crystal, space group, case, method, remark, surface energy [J m⁻²]
(11-20) CdCN2 surface, "R-3m, No. 166", t_film = 15.9 Å, r2SCAN+D3(BJ), -, 0.7
(001) CaLaSe2 surface, "I4_1/amd, No. 141", t_film = 17.8 Å, PBEsol, -, 0.5
BaGd2PdO5, P4/mbm, "(101) surface, 4.4 Å film", SevenNet-0+D3(BJ) (machine-learned potential), -, 1.3
(010) HfZr2TiN4 surface, "C2/m, No. 12", t_film = 7.9 Å, HSE06, doubtful: it includes the strain energy of another functional's geometry, 2.8
(110) Fe3Al2B2 surface, "Cmmm, No. 65", t_film = 5.7 Å, PBEsol, -, 3.1
(11-20) Ag4CuIn3 surface, "P3m1, No. 156", t_film = 7.7 Å, PBEsol, -, 0.7
(11-20) Ca4N2BrI surface, "R-3m, No. 166", t_film = 5.6 Å, r2SCAN+rVV10+SOC, doubtful: it includes the strain energy of another functional's geometry, 1.0
(110) La3Au2Si4 surface, "C2/m, No. 12", t_film = 7.9 Å, r2SCAN, -, 1.1
(010) RhCu5Al6 surface, "Cmmm, No. 65", t_film = 18.9 Å, PBEsol, -, 1.3
(010) Ti3Se4 surface, "C2/m, No. 12", t_film = 3.5 Å, PBEsol, -, 0.7
(001) Fe4Pd4Ni surface, "I4/mmm, No. 139", t_film = 5.4 Å, r2SCAN+rVV10, doubtful: it includes the strain energy of another functional's geometry, 2.3
(110) CrAl surface, "Imma, No. 74", t_film = 6.1 Å, MACE-MPA-0 (machine-learned potential), -, 2.0
(10-10) PdNi5 surface, "P-62m, No. 189", t_film = 3.8 Å, LDA, doubtful: it includes the strain energy of another functional's geometry, 3.1
(110) CaSc4Zn5 surface, "P4/mmm, No. 123", t_film = 9.5 Å, BEEF-vdW, doubtful: it includes the strain energy of another functional's geometry, 1.1
(10-10) Sc4AgZn2Al surface, "R-3m, No. 166", t_film = 6.8 Å, PBEsol, -, 1.6
(101) Pb2SeTe surface, "P4/nmm, No. 129", t_film = 8.4 Å, HSE12, doubtful: it includes the strain energy of another functional's geometry, 0.3